Calculated properties

Calculations on a surface Ta atom (bonded to 10 Ta, and to Si of the adsorbate; 0.1 Å above the adsorbate-free surface's top heavy atom) beside reacted SiCl4 (split into ClSi (on Ta) and 3 × Cl (on Ta)) on clean Ta(110) surface (areal coverage of 0.81 per square nanometer) with r2SCAN+rVV10 (remark: other products may be lower) yield a minimum Ta–Ta bond length of 2.82 angstrom, an upper end of the Ta–Ta bond-length range of 3.35 angstrom and a length of the Ta-Si bond to the adsorbed species of 2.86 angstrom.